{"compound": "MgScPtAu", "space_group": "F-43m, No. 216", "system": "(110) face, 9.2 Å film", "method": "r2SCAN", "work function [eV]": 3.91}
{"compound": "Ni6Au2Sn4BiSb", "space_group": "P1", "method": "r2SCAN", "cell volume per atom [Å³/atom]": 17.6}
{"compound": "θ-tantalum(III) nitride", "system": "tantalum-site niobium, 5.56% Nb", "method": "PBEsol", "average DOS within approximately ±0.4 eV of the Fermi level [states/eV per atom]": 0.065}
{"compound": "Nb2CoSi2", "space_group": "C2/m, No. 12", "system": "cobalt-site platinum, 1 in 6", "method": "PET-OMat-S (machine-learned potential)", "energy of substitution [eV]": 0.23}
{"compound": "NaMoF6", "space_group": "Fm-3m, No. 225", "system": "(001) face, 8.4 Å film", "method": "HSE06", "electron affinity [eV]": 5.11}
{"compound": "Ir3B2", "space_group": "Fdd2, No. 43", "system": "neutral helium at an interstitial site, 30-atom cell, Ir-rich", "method": "MS0", "remark": "doubtful: it includes the strain energy of another functional's geometry", "ΔE_f [eV]": 3.83}
{"compound": "copper(II) tetracyanidoborate", "system": "nitrogen-site phosphorus (site 1 of 3) in a sheet, 1 in 8", "method": "PBEsol", "remark": "doubtful", "IP [eV]": 6.72}
{"compound": "Sc5Co2", "space_group": "C2/c, No. 15", "system": "(001) face, 6.3 Å film", "method": "HSE06", "remark": "doubtful: it includes the strain energy of another functional's geometry", "E_surf [J m⁻²]": 1.40}
{"compound": "CdHg2STe2", "space_group": "Cmc21, No. 36", "method": "PET-OMat-S (machine-learned potential)", "wavenumber of the lowest-lying optical phonon at the Brillouin zone centre (negative if imaginary) [cm⁻¹]": 17.77}
{"compound": "C14 TiCr2", "space_group": "P63/mmc", "system": "(10-10) surface, 8.4 Å film", "method": "HSE06", "computed energy gap [eV]": 0.00}
{"compound": "MgYAu2", "space_group": "P4/mmm, No. 123", "method": "WC", "remark": "doubtful: it includes the strain energy of another functional's geometry", "E_form [eV atom⁻¹]": -0.74}
{"compound": "Hf3SnO8", "space_group": "P2, No. 3", "system": "hafnium-site zirconium (site 1 of 3), 1 in 6", "method": "evGW0@r2SCAN", "computed max. energy gap near E_F [eV]": 5.898, "computed HOMO-LUMO gap [eV]": 5.898}
{"compound": "MgSc2Au4In", "space_group": "R-3m, No. 166", "system": "(11-20) face, 11.7 Å film", "method": "SOGGA", "work function [eV]": 4.01}
{"compound": "LaOsGe3", "space_group": "I4mm, No. 107", "method": "WC", "average DOS within approximately ±0.2 eV of the Fermi level [states/eV per atom]": 0.382}
{"compound": "Hf3RhCo2Al3", "space_group": "P-62m, No. 189", "system": "(10-10) face, 17.8 Å film", "method": "r2SCAN", "work function [eV]": 4.01}
{"compound": "V2Ru2Ga", "space_group": "Cmcm", "system": "(001) surface, 8.3 Å film", "method": "optB86b-vdW", "work function [eV]": 4.93}
{"compound": "InP", "space_group": "P42/mnm", "system": "(100) surface, 7.2 Å film", "observed": "InP (F-43m): ionisation energy 5.65 eV ((100) face, cleaned and annealed surface, UV photoemission)", "method": "HSE12s", "IP [eV]": 5.68}
{"compound": "ZrTiN", "space_group": "Pmmn, No. 59", "system": "(010) face, 10.3 Å film", "method": "LDA", "average DOS within approximately ±0.2 eV of the Fermi level [states/eV per atom]": 0.768}
{"compound": "W3MoN4", "space_group": "Pmn21, No. 31", "system": "(110) face, 8.1 Å film", "method": "PET-OMat-S (machine-learned potential)", "E_surf [J m⁻²]": 1.51}
{"compound": "Mg3IrZn8", "space_group": "Cm, No. 8", "system": "neutral magnesium vacancy defect (next to 1 Ir, 3 Mg and 12 Zn), 36-atom cell", "method": "r2SCAN+SOC", "average DOS within approximately ±0.4 eV of the Fermi level [states/eV per atom]": 0.203}
{"compound": "MgAg2Cu", "space_group": "I4/mmm, No. 139", "system": "(100) face, 4.0 Å film", "method": "HSE06", "remark": "doubtful", "average DOS within approximately ±0.2 eV of the Fermi level [states/eV per atom]": 0.386}
{"compound": "AgSnBi", "space_group": "F-43m", "system": "Ca substituting for Ag, 1 in 8", "method": "TM", "remark": "doubtful: it includes the strain energy of another functional's geometry", "energy of substitution [eV]": -0.53}
{"compound": "SrMgO2", "space_group": "P3121, No. 152", "method": "r2SCAN", "electron effective mass m* [m_0]": 0.41}
{"compound": "Co3PdFe", "space_group": "Cmcm, No. 63", "method": "HSE06", "remark": "doubtful: it includes the strain energy of another functional's geometry", "E_form [eV atom⁻¹]": -0.06}
{"compound": "Zr3Fe", "space_group": "Cmcm, No. 63", "system": "(100) face, 4.9 Å film", "method": "r2SCAN", "E_surf [J m⁻²]": 1.66}
{"compound": "MoRh2", "space_group": "Pnma", "system": "(100) surface, 4.7 Å film", "method": "r2SCAN+D3(BJ)", "work function [eV]": 4.75}
{"compound": "Mo2AsP", "space_group": "P-6m2, No. 187", "system": "neutral antisite molybdenum on the arsenic sublattice, 36-atom cell, from the pure elements", "method": "N12", "remark": "doubtful: it includes the strain energy of another functional's geometry", "ΔE_f [eV]": 3.84}
{"compound": "YSc3Pd8Cu4", "space_group": "Immm, No. 71", "method": "SevenNet-l3i5 (machine-learned potential)", "E_form [eV atom⁻¹]": -0.68}
{"compound": "CaPd2P2", "space_group": "P2/m", "system": "neutral B interstitial, 30-atom cell, from the pure elements", "method": "PBEsol", "ΔE_f [eV]": 2.21}
{"compound": "FeCoAl2", "space_group": "P4/mmm, No. 123", "system": "aluminum-site tin, 1 in 16", "method": "PBEsol", "average DOS within approximately ±0.4 eV of the Fermi level [states/eV per atom]": 0.787, "spin polarization ratio near the Fermi energy [%]": -30.19, "net spin magnetic moment per cell [μ_B]": 2.99, "maximum site-projected spin moment [μ_B]": 0.508}
{"compound": "Li7TaO6", "space_group": "R3", "system": "Pt substituting for Li (site 1 of 3), 1 in 28", "method": "mBEEF", "remark": "doubtful: it includes the strain energy of another functional's geometry", "energy of substitution [eV]": 7.08}
{"compound": "inverse Heusler Mn2CoGa", "space_group": "F-43m", "system": "In substituting for Mn (next to 4 Co and 4 Mn), 1 in 16", "method": "PBEsol", "remark": "doubtful", "average DOS within approximately ±0.4 eV of the Fermi level [states/eV per atom]": 0.639, "spin polarization ratio near the Fermi energy [%]": 49.43, "net spin magnetic moment per cell [μ_B]": 12.1, "maximum site-projected spin moment [μ_B]": 2.646}